Computed values

- α-quartz silicon dioxide, point defect Mg_Si, total magnetic moment 0 μB for q = 0 and 1 μB for q = -1: DD-r²SCAN (remark: it has rearranged away from the named sites; a lower electronic state was found; such values missed their lab check) relaxation energy (charge 0, from the geometry of charge -1) 3.51 eV, relaxation energy (charge -1, from the geometry of charge 0) 6.43 eV
- the gas-phase reaction Al(CH3CH(CH2)CH3)2(CH3) → Al(CH3CH(CH2)CH3)(CH3CHCH2)(CH3) + CH3: a collision-limit estimate on CCSD(T)//PBE0-D3(BJ) with Lindemann falloff (remark: not checked against measurements) log10 of an upper bound on the rate constant in s⁻¹ (300 °C, in 100 Pa of N2) -10.1
- splitting of surface-bound SiH₃F into surface-bound SiH₂F and one hydrogen adatom on the molybdenum/silicon-terminated (110) face of tetragonal MoSi₂: rev-vdW-DF2 (remark: this method missed its lab check; it probably has a faster way to split) activation barrier from the adsorbed reactant 0.03 eV, energy of the transition state relative to the gas-phase reactant -1.32 eV
- amorphous HfO2 with 6.7 OH per nm², reaction O-H* + HfCpCl3 → O-Hf(C5H5)Cl2* + HCl (HfCpCl3 = trichloro(cyclopentadienyl)hafnium) at a full inhibitor layer of bis(dimethylamino)dimethylsilane (bound by SiMe2(NMe2)2 + H* → SiC4H12N* + C2H7N; 1.7 per nm²), 1.19 nm² cell, gas at 10 Pa: transition-state theory on optB88-vdW//r²SCAN+rVV10 (remark: not checked against measurements; from a constrained structure, not a true saddle; one patch of a glass that a learned potential made; with estimated vibrations) Arrhenius activation energy of the reaction from the adsorbed state (250 °C) 0.20 eV, log10 of the rate constant of the reaction from the adsorbed state in s⁻¹ (250 °C) 9.1, log10 of the reaction probability per collision (250 °C) -9.2
- gas-phase dissociative ionization e⁻ + AlMe(NCO) → AlMe + NCO⁺ + 2 e⁻: PBE0-D3(BJ)//ωB97X-D3(BJ) (remark: not checked against measurements) thermochemical threshold energy at 0 K 15.60 eV
- bare W(110) slab, reaction AlMe2(OiPr) → AlC4H10O* + CH3* (AlMe2(OiPr) = isopropoxodimethylaluminium) at a full inhibitor layer of acetylacetone (enol) (bound by Hacac → C5H7O2* + ½ H2; 2.7 per nm²), lateral cell area 1.48 nm², under 10 Pa of gas: transition-state theory on optB88-vdW//r²SCAN+rVV10 (remark: not checked against measurements; from a constrained structure, not a true saddle; the product can fall back, so it assumes a further step that takes 1 s; with estimated vibrations) log10 of the net rate per site in s⁻¹, ignoring competing reactions (150 °C) -17.0, log10 of the net rate per site in s⁻¹, ignoring competing reactions (250 °C) -15.8, log10 of the net rate per site in s⁻¹, ignoring competing reactions (350 °C) -15.8
- free pair of neutral bromine atoms, lowest-energy state found, with respect to the isolated atoms: scalar-relativistic r²SCAN (remark: not checked against measurements) interaction energy (0.3 Å apart) 7900.9 eV, interaction energy (0.35 Å apart) 5321.2 eV, interaction energy (0.4 Å apart) 3713.8 eV, interaction energy (0.45 Å apart) 2646.0 eV, interaction energy (0.5 Å apart) 1948.7 eV, interaction energy (0.6 Å apart) 1097.7 eV
- aqueous half-reaction [Ce(H2O)9]⁴⁺ + e⁻ ⇌ [Ce(H2O)8]³⁺ + H2O: PBE0-D3(BJ)/SMD//B3LYP-D4 with 12 explicit outer waters (remark: the method's mean absolute error on like measurements is 0.19 V) standard reduction potential vs SHE 2.32 V